{"compound": "Y3Tl", "space_group": "Pm-3m, no. 221", "system": "biaxial ε∥ = +1.5%, (111) plane", "method": "HSE06", "density of states within about 0.2 eV of the Fermi energy [states/eV per atom]": 1.362, "average Fermi velocity [10⁵ m/s]": 2.571, "E_strained − E_unstrained [meV/atom]": 3.087, "mean in-plane normal stress in the tension-positive convention [GPa]": 1.268}
{"compound": "Mg6SnO8", "space_group": "Fm-3m", "system": "-0.75% biaxial strain in the (001) plane", "method": "r2SCAN", "E_strained − E_unstrained [meV/atom]": 1.125, "mean in-plane normal stress in the tension-positive convention [GPa]": -2.100}